Calculated properties

When Sr₃Ga₃SbSi₂O₁₄ (space group P321) is calculated with r²SCAN shifted to the HSE06 gap, the absorption threshold for vertical transitions at α = 1 μm⁻¹ is 5.80 eV, the calculated absorption onset energy minus bandgap is 0.29 eV, the absorption threshold for vertical transitions at α = 10 μm⁻¹ is 6.33 eV, the linear absorption coefficient (direct transitions, 589 nm) is 0.00 per μm and the ideal PCE at 0.5 μm absorber thickness (direct transitions only) is 0.0 %. We ran r2SCAN on Cs₂HfMo₃O₁₂ (space group C2/c) and found that its stiffness coefficient c44 is 23.0 GPa, its stiffness coefficient c55 is 12.1 GPa, its stiffness coefficient c66 is 7.1 GPa, its stiffness coefficient c15 is 0.3 GPa, its stiffness coefficient c25 is -3.2 GPa and its stiffness coefficient c35 is -6.0 GPa. When Ca₂IrPd₃Si₄ (space group P4̄m2) is calculated with r2SCAN, the interband ε2 at 3 eV is 7.5 and the interband ε2 at 5 eV is 6.3. When VCrB4 (space group P6/mmm) is calculated with r2SCAN, the vanadium electric field gradient (Vzz) is 0.48 ×10²¹ V/m², the η of the EFG at V is 0.00, the V quadrupolar coupling constant CQ (absolute value) is 0.600 MHz, the max. NQR freq. (V) is 0.129 MHz, the chromium electric field gradient (Vzz) is 2.34 ×10²¹ V/m² and the η of the EFG at Cr is 0.00. We ran r2SCAN on BeGaAlSe₄ (space group I4̄) and found that its V/N is 22 Å³ per atom. We ran r²SCAN+rVV10 on C₁₂H₈S₄ (space group P1̄) and found that its m*h (4° off [011]) is 2.8 m0, its m*h (6° off [101]) is 8.8 m0 and its m*h (6° off [110]) is 13 m0. When Sc₂VC₃ (space group Pbam) is calculated with r2SCAN, the real dielectric function ε1(633 nm) is 4.0 and the imaginary part of the relative permittivity at 633 nm is 12. When Sc₂AuSi₂ (space group P4/mbm) is calculated with r2SCAN, the G-modulus is 70.7 GPa, the Young's modulus (Y) is 177 GPa, the Poisson's ratio ν is 0.25, the volumetric mass density is 6.54 g/cc, the incompressibility K is 118 GPa and the universal elastic anisotropy index is 0.27. We ran r2SCAN on K₆SnF₁₂ (space group R3̄) and found that its formation energy from the elements is -2.6 eV/atom. We ran r2SCAN on Mn₃PaSe₆ (space group R3) and found that its V/N is 24 Å³ per atom. We ran r2SCAN on Bi₂CuRuO₆ (space group P2₁/c) (remark: elastically unstable) and found that its stiffness coefficient c11 is 210 GPa, its stiffness coefficient c12 is 75.2 GPa, its stiffness coefficient c13 is 83.6 GPa, its stiffness coefficient c22 is 135 GPa, its stiffness coefficient c23 is 105 GPa and its stiffness coefficient c33 is 234 GPa. We ran r²SCAN+rVV10 on Sr₃GeP₄ (space group Pnma) and found that its formation energy from the elements is -1.0 eV/atom. When Mn₂RhIr₉ (space group P4/mmm) is calculated with r2SCAN, the largest sphere-integrated spin magnetisation is 3.39 μB. When La₂Co₃RuP₄ (space group P4̄m2) is calculated with r2SCAN, the lanthanum electric field gradient (Vzz) is -1.33 ×10²¹ V/m², the η of the EFG at La is 0.79, the La quadrupolar coupling constant CQ (absolute value) is 6.64 MHz, the max. NQR freq. (La) is 1.33 MHz, the ruthenium electric field gradient (Vzz) is -1.96 ×10²¹ V/m² and the η of the EFG at Ru is 0.00. When Rb₃PmSm₂S₆ (space group C2/m) is calculated with r²SCAN+rVV10 shifted to the HSE06 gap, the refractive index n (λ → ∞) is 2.16, the high-frequency dielectric constant ε∞ is 4.66, the index of refraction at 589 nm is 2.27, the long-wavelength Δn is 0.101, the 589 nm birefringence is 0.128 and the Abbe number Vd is 14. When Pt₂CuSi₄ (space group R3̄m) is calculated with r2SCAN, the ρ × λ (worst axis) is 20.5 ×10⁻¹⁶ Ω m². When Cu₆Zn₃Sn₃Se₄S₈ (space group Cm) is calculated with r2SCAN, the effective hole mass parallel to b is 0.33 m0, the hole effective mass at 4° from the c* axis is 1.1 m0 and the m* of holes at 4° from the a-axis is 1.6 m0. When Mg10Zn3Ga3 (space group P-62m) is calculated with r2SCAN, the density of states at the Fermi level is 0.34 per eV per atom. When Ti₄AuC₂S (space group P6̄m2) is calculated with r2SCAN, the G-modulus is 85.5 GPa, the Young's modulus (Y) is 221 GPa, the Poisson's ratio ν is 0.29, the volumetric mass density is 7.00 g/cc, the incompressibility K is 177 GPa and the universal elastic anisotropy index is 0.40. When La₂PdAl₆Si₄ (space group R3̄m) is calculated with r2SCAN, the dip position in the reflection spectrum is 500 nm and the dip reflectivity R_dip is 46 %. When Rb₄YI₇ (space group C2/m) is calculated with r²SCAN+rVV10, the average QTAIM atomic volume of Rb is 30.9 Å³, the average QTAIM atomic volume of Y is 15.7 Å³ and the average QTAIM atomic volume of I is 57.5 Å³. When Cu2InTe3 (space group Imm2) is calculated with r²SCAN+rVV10, the copper 3d occupation number per atom is 9.8, the centre of gravity of the occupied Cu 3d states with respect to the Fermi energy is -2.45 eV, the indium 5s occupation number per atom is 1.2, the centre of gravity of the occupied In 5s states with respect to the Fermi energy is -6.03 eV, the indium 5p occupation number per atom is 1.7 and the tellurium 5s occupation number per atom is 1.8. When C₁₃H₁₄O₃S (space group P1̄) is calculated with r²SCAN+rVV10, the m*h (16° off [11̄0]) is 14 m0 and the m*h (9° off [101̄]) is 30 m0. When MgFeIr2 (space group Fm-3m) is calculated with r2SCAN, the net magnetic moment μ is 1.0 μB/atom.